Calculated properties

Task: estimate the DFT (r2SCAN) result for the 11 O atoms (those within 4 Å of the defect) at an O vacancy (charge +2; the missing O was bonded to 2 Ga and 1 Zn; nearest metals Ga at 1.8 Å, Zn at 2.4 Å, Ga at 2.5 Å, Ga at 3.2 Å and Ga at 3.5 Å) in amorphous gallium zinc oxide with an atomic Ga:Zn ratio of 5:1 (remark: not checked against measurements; a learned potential made the glass; without the cell's charged background, about 0.2 eV higher per unit of positive charge).
Answer: average initial-state O 1s core-level binding energy shift relative to the same atoms in the defect-free structure 0.21 eV

Task: estimate the HSE06 ΔSCF result for an Al atom (bonded to 1 H at 1.67 Å and 3 O at 1.73 to 1.77 Å; bonded to the added H; 0.4 Å into the amorphous Al2O3 from the interface) at an O vacancy with added H (charge +1; 0.8 Å into the amorphous In3GaZn2O8 from the interface) in a stack of amorphous Al2O3 on amorphous In3GaZn2O8 (remark: atoms' shifts narrowly missed their lab check; one small model of the interface; the frozen core made Al's shifts 12% off in test molecules).
Answer: Al 2p binding energy shift relative to the average inside the defect-free amorphous Al$_{2}$O$_{3}$ 0.28 eV